Calculated properties

HfTiNbMn3 [I4/mmm] by GGA-PBEsol -> electronic density of states near the Fermi level (within about 0.4 eV) 0.991 states/eV per atom, spin polarization near E<sub>F</sub> -12.08 %, highest spin moment of any atom 0.396 μB, E<sub>mix</sub> (ref. Ti<sub>2</sub>NbMn<sub>3</sub> and Hf<sub>2</sub>NbMn<sub>3</sub>, both P4/mmm) 15.42 meV atom⁻¹